Computed values

[r2SCAN+rVV10] amorphous GeSe, reaction Ge-Ge + H2S → Ge-SH + H-Ge of one molecule with one Ge-Ge bond, at one 2.6 Å bond picked for a low transition state, with the attacked Ge bonded to 2 Se and 1 Ge, and the leaving Ge to 2 Se and 2 Ge at angles of 103°, 110° and 127° to the bond (remark: this method missed its lab check on reaction energies; a learned potential made the glass; other bonds change too; includes a lasting rearrangement of the glass): reaction energy relative to the gas-phase molecule and the pristine glass (negative = exothermic) = 0.51 eV
[RPBE//rev-vdW-DF2] cyclo[C(CH2CH3)CH2CH2CH2CH]* + * → cyclo[C(CH2CH3)CH2CH2CHCH]* + H* on RuAl(110) (Al/Ru-terminated) (remark: not checked against measurements): reaction energy with each species adsorbed separately = -0.31 eV
[r2SCAN+rVV10] La2Hf2O7 in the amorphous state, reaction Hf-O + H2 → Hf-H + H-O of one molecule with one Hf-O bond, at one 1.98 Å bond picked for a low transition state, with the attacked Hf bonded to 6 O, and the leaving O to 1 Hf and 2 La at angles of 106° and 128° to the bond (remark: this method missed its lab check on reaction energies; a learned potential made the glass; other bonds change too; the search is unsure in glasses with a metal; the attacked bond doesn't fully break; the energy may include a settling of the glass): reaction energy relative to the gas-phase molecule and the pristine glass (negative = exothermic) = 0.53 eV
[optB88-vdW//rev-vdW-DF2] CH2CCHC(ads) → CH2C(ads) + CHC(ads) on C-covered Ir(111), initial C coverage 3.9 atoms nm⁻², 1.03 nm² cell (remark: not checked against measurements; the layer rearranges into a higher form than its reference, and a lower one may exist; the search may have missed a lower arrangement of the layer): reaction energy with each species adsorbed separately = 0.62 eV
[optB88-vdW//rev-vdW-DF2] dissociation of adsorbed Si2Cl6 into 2 adsorbed SiCl3 on the Co/Si-terminated CoSi2(110) surface (remark: not checked against measurements): reaction energy with each species adsorbed separately = -1.42 eV
[r2SCAN+rVV10//rev-vdW-DF2] surface reaction SiF3CH3_ads → SiF2CH3_ads + F_ads on Ti5Si3(0001), Si/Ti termination (remark: not checked against measurements; run without spin, with rev-vdW-DF2's change with spin added; the program warned about an electronic state): reaction energy with each species adsorbed separately = -1.56 eV
[HSE06-D3(BJ)//r2SCAN+rVV10] Ge(110) with a single hydrogen atom chemisorbed on each first-layer germanium atom, etch step (*Ge)GeH3 → *GeH + GeH2(g) (GeH2 leaving; once the site has reacted with 2 H2), 1.36 nm² cell (remark: r2SCAN+rVV10 missed its lab check on desorption; may include the relief of strain in an etched pit): reaction energy ΔE with the products at infinite separation = 1.76 eV
[RPBE//rev-vdW-DF2] decomposition of surface-bound CH3CO to surface-bound CH3C and oxygen adatom on Rh(100) (remark: not checked against measurements): reaction energy with each species adsorbed separately = 0.04 eV